Calculated properties

When a surface Mo atom (bonded to H and 10 Mo; level with the adsorbate-free surface's top heavy atom; one of 3 alike) beside reacted SiH4 (split into SiH (on Mo) and 3 × H (on Mo)) on bare Mo(110) (coverage 0.89 per nm²) is calculated with r2SCAN+rVV10 (remark: other products may be lower), the bond length d(Mo-H) is 1.95 Å, the shortest Mo-Mo bond distance is 2.65 Å and the longest Mo-Mo bond distance is 3.17 Å.
We ran rev-vdW-DF2//r2SCAN+rVV10 on the reaction Si-H* + HfI4 → Si-I* + HfHI3 on H-passivated Si(100)-2×1 with each dimer atom bonded to one H (supercell area of 1.18 nm²) (remark: r2SCAN+rVV10 missed its lab check on barriers) and found that its reaction barrier from the adsorbed state is 0.98 eV and its TS energy relative to separated reactants is 0.52 eV.
We ran HSE06 on r2SCAN geometries on an O atom (bonded to 4 In; 3.56 Å from the defect) at an O vacancy (charge +2; the missing O was bonded to 3 In; nearest metals In at 2.2 Å, In at 2.3 Å, In at 2.3 Å, In at 3.6 Å and In at 3.6 Å) in amorphous In-Ga oxide (In:Ga = 3:1) (remark: such values missed their lab check; a learned potential made the glass) and found that its ¹⁷O quadrupole coupling C_Q (eQV_zz/h) is -2.85 MHz.
We ran PBEsol on HSE06 geometries on a Cl(C)-H(i) pair in 4H-carborundum (4H polytype, charge -1, spin 1/2, on the hexagonal site of C, about C1 symmetry, nucleus: C with 4 Si at 1.87 to 1.89 Å, 4.39 Å from the atom with the most spin) and found that its ¹³C isotropic hyperfine parameter a_iso is 24.8 MHz, its dipolar ¹³C hyperfine coupling constant T (A∥ = a_iso + 2T) is 1.23 MHz and its Voronoi atomic spin population ρ is 0.015 electrons.
We ran HSE06 ΔSCF on r2SCAN+rVV10 geometries on a C atom (in a molecule with no bond to the surface; bonded to 3 H and O) of intact adsorbed SiMe3(OMe) on OH-terminated α-cristobalite SiO2(101) bearing 4.9 single Si–OH groups per square nanometer (coverage 0.61 × 10¹⁴ cm⁻²) (remark: not checked against measurements) and found that its core-level C 1s binding-energy shift (relative to C bonded to 3 H and O in gaseous SiMe3(OMe)) is -0.06 eV.
We ran r2SCAN on a Ga atom (bonded to 4 O; 3.37 Å from the defect) at an O vacancy holding two H (charge +2; as one H on metal and a hydroxyl; the missing O was bonded to 4 In; nearest metals In at 2.3 Å, In at 2.3 Å, In at 2.3 Å, In at 2.6 Å and Ga at 3.6 Å) in reduced-density amorphous InGaZnO4 (ρ = 5.53 g cm⁻³) (remark: not checked against measurements; a learned potential made the glass; without the cell's charged background, about 0.2 eV higher per unit of positive charge; with the core hole its sign may differ) and found that its initial-state contribution to the Ga 1s binding energy shift from the average over Ga atoms in the defect-free film is 0.35 eV and its ΔEB(Ga 1s, initial state) with respect to the same site in the defect-free cell is 0.13 eV.
We ran ωB97X-D3(BJ) on the gas-phase ligand-exchange reaction YCl3 + BH3 → YHCl2 + BH2Cl and found that its entropy of reaction at 298 K and 1 bar is 27.1 J/(mol K) and its ΣZPE(products) − ΣZPE(reactants) is -4.1 kJ/mol.
We ran rev-vdW-DF2 on the reaction Pt(CH3)2(cod)* → Pt(CH3)(cod)* + CH3* on Si-terminated PtSi(011) (axes b < a < c) (cod: 1,5-cyclooctadiene) (remark: this method puts whole depositions too far uphill) and found that its energy of reaction with all species adsorbed separately is -1.43 eV.
We ran r2SCAN on an excess Al atom in non-crystalline TeO2 (net charge +1, mean of per-cell minimum-energy sites) (remark: this method missed its lab check; a learned potential made the glass) and found that its dNN of Al is 1.75 Å.
We ran DLPNO-CCSD(T)/CBS//B3LYP-D4 plus ωB97M-V/SMD solvation on NH4⁺-assisted cleavage by F⁻ of the Si–O bond in a Si(OH)F2-OSiH3 cluster representing SiO2 in water (1 M pre-complexed etchant, +3 explicit H2O, associative route) (remark: this method missed its lab check; the change with temperature is unreliable) and found that its log10 of the per-bond transition state theory rate in s⁻¹ at 80 °C with 1 M preformed etchant complex is 1.2.
When the reaction chd* → cyclo[CH2CHCHCHCHCH]* + H* on Ru(0001) precovered with 9.8 O per nm² (1.02 nm² cell, chd: 1,3-cyclohexadiene) is calculated with RPBE//rev-vdW-DF2 (remark: any barrier to entering the layer is left out), the ETS relative to the gas-phase reactant is 1.14 eV.
We ran optB86b-vdW on 3R-stacked bilayer WS2 (AbA BcB) (layers pressed together at 4 GPa, registry given from bottom to top, anions as capital letters) (remark: not checked against measurements; sensitive to the choice of valence shells) and found that its vertical distance between the nearest atomic planes of adjacent layers is 2.736 Å.
We ran r2SCAN+rVV10 on Ti(OiPr)4 adsorbed on amorphous HfO2 with 6.7 OH per nm² (coverage 0.42 per nm², intact) (remark: one small patch, and a learned potential made the glass) and found that its shortest O(adsorbate)-Hf(surface) bond length is 2.17 Å, its shortest Ti(adsorbate)-O(surface) bond length is 2.08 Å, its d_min(H···O) for O-H···O hydrogen bonds donated by the surface is 1.64 Å, its maximum adsorption-induced Ti–O bond length change is 0.303 Å and its maximum adsorption-induced C–O bond length change is 0.021 Å.
When gaseous RuCpH(CO)2 (name: dicarbonyl(cyclopentadienyl)hydridoruthenium) is calculated with B2GP-PLYP-D3(BJ)//ωB97X-D3(BJ) (remark: not checked against measurements; the ion is at best metastable), the VDE (anion) is 1.12 eV.
We ran RPBE//rev-vdW-DF2 on orthorhombic nickel monophosphide (Pbca, no. 61) (remark: not checked against measurements) and found that its formation energy per atom (from solid Ni and black phosphorus) is -0.4 eV atom⁻¹.
We ran LDA on tetragonal (P42/nmc) ZrO2 with Sc on 6.25% of the cation sites and compensating vacancies on 1.56% of the O sites (clamped to the polar phase's (001) plane at +1% biaxial strain, in its own lowest orientation, one quasi-random Zr30Sc2O63 cell) (remark: not checked against measurements) and found that its tr(ε∞)/3 is 5.47.
When C on Al's site in AlSb (F-43m) (with the pure elements as reservoirs) is calculated with HSE06 (remark: not checked against measurements), the formation energy with the Fermi level at midgap is 5.09 eV, the thermodynamically stable charge state at EF = E_VBM + Eg/2 is 0.00 e, the formation energy (charge +1, Fermi level at VBM) is 4.36 eV, the formation energy (charge 0, Fermi level at VBM) is 5.09 eV and the formation energy (charge -1, Fermi level at VBM) is 6.19 eV.
We ran detailed balance with unit sticking on r2SCAN+rVV10//rev-vdW-DF2 on C2H6 on Al/Ir-terminated IrAl(110) (remark: the same calculation in rev-vdW-DF2 missed its lab check on binding energies) and found that its desorption rate constant at 200 °C, log10(k/s⁻¹) is 11.4, its desorption rate constant at 300 °C, log10(k/s⁻¹) is 11.7 and its desorption rate constant at 400 °C, log10(k/s⁻¹) is 11.9.
We ran r2SCAN on the V_N–O complex in cubic titanium(III) nitride (Fm-3m, no. 225) (O coordinated by 6 Ti) and found that its energy quantum of the softest of the three localised oxygen vibrations with the host held fixed is 47 meV, its ħω_2 of O in the frozen host (ω1 ≤ ω2 ≤ ω3) is 47 meV and its energy of the highest of the three local vibrational modes of O in a frozen host lattice is 47 meV.
We ran LDA on Hf-doped wurtzite AlN with Hf on 18.8% of cation sites and charge-compensating vacancies on 6.25% of cation sites (stress-free, Al36Hf9N48 SQS supercell, one configuration) (remark: not checked against measurements) and found that its cell parameter a is 3.203 Å and its lattice constant c is 4.892 Å.
When the gas-phase reaction AlCl2(NEtMe) → AlCl2 + NEtMe is calculated with CCSD(T)//PBE0-D3(BJ) (remark: not checked against measurements), the bond strength as the dissociation enthalpy at T = 298 K is 393.7 kJ/mol.
When an F atom (bonded to Zr of the surface; one of 2 alike) of reacted XeF2 (split into Xe (with no bond to the surface) and 2 × F (on Zr)) on hydroxyl-covered monoclinic ZrO2(-111) with a bridging OH density of 4.5 × 10¹⁴ cm⁻² (coverage 0.75 × 10¹⁴ cm⁻²) is calculated with r2SCAN on r2SCAN+rVV10 geometries (remark: other products may be lower), the net Bader charge of the fluorine atom in the ground state is -0.71 e, the QTAIM charge of F in the presence of the core hole, including the hole's charge is 0.02 e, the Bader electrons gained by the adsorbate upon core-hole creation (overestimates the charge transfer) is 0.26 and the full span of initial-state F 1s XPS shifts within the set of like atoms (highest − lowest) is 0.27 eV.
When the aqueous-phase hydrolysis of the Si-N linkage by water in the Si(CH2SiH3)(OH)2-NHSiH3 cluster representing SiCN (direct reaction in pure water with 3 more waters included explicitly, no intermediate adduct) is calculated with PBE0-D3(BJ)/SMD//B3LYP-D4 (remark: this method missed its lab check; ωB97M-V's Si-N barriers are far below those from measured etch rates), the Gibbs free energy of activation ΔG‡ at 25 °C for the greatest climb from the reactants or any previously reached minimum is 93.0 kJ/mol and the log10 of the pseudo-first-order Eyring rate constant per bond in s⁻¹ at 25 °C in pure water is -3.5.
We ran rev-vdW-DF2 on the reaction Al(CH3)* → Al* + CH3* on Rh(111) (remark: this method missed its lab check) and found that its energy barrier for the surface reaction from the adsorbed initial state is 0.97 eV.